First-principles data

* Si(100)-(2×1), with one Cl on each dimer atom, etch step (*Si)2(*SiCl)GeCl + Cl2(g) → (*Si)(*SiCl)GeCl2 + *SiCl (Cl2 breaking the Ge-Si back bond; Ge in place of the reacting Si atom), 1.18 nm² cell: ωB97M-V//r²SCAN+rVV10 (remark: not checked against measurements) adsorption energy before reaction (negative if bound) -0.18 eV, reaction energy ΔE$_{r}$ from the isolated reactants to the product -1.44 eV
* α-cristobalite SiO2(101) with 4.9 single silanols per nm², reaction O-WCl4* + AlMe3 → O-WMeCl3* + AlMe2Cl (ligand swap with a co-reactant; following O-H* + WCl5 → O-WCl4* + HCl; the grafted W is bonded to one O and one OH of the surface), 1.63 nm² cell: r²SCAN+rVV10 (remark: not checked against measurements) adsorption energy before reaction (negative if bound) -1.07 eV, reaction energy from separated reactants to separated products -0.60 eV, reaction energy at the most stable site found, from separated reactants to separated products -0.68 eV, reaction energy from separated reactants to adsorbed products, before desorption -1.97 eV, desorption energy of the gaseous product 1.37 eV
* Si(001)-(2×1):Cl, reaction AsH3(g) + Cl* → AsH2* + HCl(g) (exchange with a surface group; the two bonds swap partners) at a surface Ge atom next to Si, 2.36 nm² surface cell: r²SCAN+rVV10 (remark: not checked against measurements) reactant adsorption energy (negative if bound) -0.15 eV, reaction energy from separated reactants to separated products -0.02 eV, reaction energy from isolated reactants to adsorbed products (before desorption) 0.15 eV
* (111) surface of germanium with every outermost atom terminated by a single hydrogen atom, etch step (*Ge)3GeH + H2O(g) → (*Ge)3Ge(OH) + H2(g) (H2O replacing H), 1.25 nm² supercell: RPBE//r²SCAN+rVV10 (remark: not checked against measurements) reactant adsorption energy (negative if bound) 0.04 eV, reaction energy from separated reactants to separated products 0.10 eV, reaction energy from separated reactants to adsorbed products 0.11 eV, desorption energy of the gas-phase product -0.01 eV